Computed values

Task: estimate the DFT (r2SCAN) result for orthorhombic Ga₂Sr₂O₅ [Pbca].
Answer: density 5.08 g/cm³, energy above competing phases -1 meV/atom and cohesive energy 5.20 eV/atom

Task: estimate the DFT (r2SCAN) result for zircon VLuO₄.
Answer: density 6.30 g/cm³, energy above competing phases -195 meV/atom and cohesive energy 6.64 eV/atom
In the lab, it shows a density of 6.23 g/cm³ (zircon type).

Task: estimate the DFT (r2SCAN) result for ScInSn [Cmcm].
Answer: density 6.65 g/cm³, energy above competing phases 11 meV/atom, cohesive energy 3.71 eV/atom and states at Fermi level 0.52 per eV per atom

Task: estimate the DFT (r2SCAN) result for monoclinic V₂Lu₂O₇ [C2/m].
Answer: density 6.16 g/cm³, energy above competing phases 45 meV/atom and cohesive energy 6.66 eV/atom

Task: estimate the r2SCAN+U result for triclinic VTi₄O₈ [P1].
Answer: density 4.12 g/cm³ and energy above competing phases 152 meV/atom

Task: estimate the r2SCAN+D4 result for rhombohedral IrPrCl [R3̄m].
Answer: density 7.85 g/cm³, energy above competing phases 41 meV/atom and states at Fermi level 0.33 per eV per atom

Q: What does DFT (r2SCAN) give for orthorhombic Sn₂CoGd [Cmcm]?
A: The density is 8.95 g/cm³, the energy above competing phases is 77 meV/atom, the cohesive energy is 4.20 eV/atom and the states at Fermi level is 0.35 per eV per atom.

Q: What does DFT (r2SCAN) give for cubic Pd₇Te [Fm3̄m]?
A: The density is 11.56 g/cm³, the energy above competing phases is 40 meV/atom, the cohesive energy is 3.99 eV/atom and the states at Fermi level is 1.29 per eV per atom.

Q: What does DFT (r2SCAN) give for Ti6ZnSn [P-6m2]?
A: The density is 5.70 g/cm³, the energy above competing phases is 30 meV/atom, the cohesive energy is 4.31 eV/atom and the states at Fermi level is 0.44 per eV per atom.

Task: estimate the DFT (r2SCAN) result for orthorhombic MgBa₂AsP [Cmc2₁].
Answer: density 4.26 g/cm³, energy above competing phases 10 meV/atom and cohesive energy 3.64 eV/atom

Task: estimate the DFT (r2SCAN) result for orthorhombic perovskite TiBaO₃.
Answer: density 5.95 g/cm³, energy above competing phases -40 meV/atom and cohesive energy 6.46 eV/atom
Experimentally, TiBaO3 (perovskite, P4mm) has a density of 6.02 g/cm³.

Q: What does DFT (r2SCAN) give for tetragonal InBe₁₅Si₁₆As₃₂ [I4̄]?
A: The density is 4.18 g/cm³, the energy above competing phases is 24 meV/atom, the cohesive energy is 3.80 eV/atom and the states at Fermi level is 0.11 per eV per atom.